First-principles data

According to DFT (PBEsol), Ti3Cr2Ge3 in P63/mcm, #193 has a shear modulus of 67 GPa and an E of 177 GPa.
At the r²SCAN+rVV10 level, HfNbONS2 in P21 shows a shear modulus of 66 GPa and an E of 175 GPa.
At the r²SCAN+rVV10 level, CsCu2NbTe4 in C2, #5 shows a shear modulus of 11 GPa and an E of 29 GPa.
At the r²SCAN+rVV10 level, VWReS6 in P63/m, #176 shows a shear modulus of 33 GPa and an E of 82 GPa.
At the r2SCAN meta-GGA level, Zr2SnGeTe2 in P4/nmm shows a shear modulus of 59 GPa and an E of 147 GPa.
According to r2SCAN meta-GGA, K6ThB48 in Pm-3m, #221 has a shear modulus of 115 GPa and an E of 273 GPa.
At the r2SCAN meta-GGA level, Mg4FeS5 in R-3m, #166 shows a shear modulus of 55 GPa and an E of 136 GPa.
According to r2SCAN meta-GGA, RbTe2O6 in P63mc, #186 has a shear modulus of 48 GPa and an E of 119 GPa.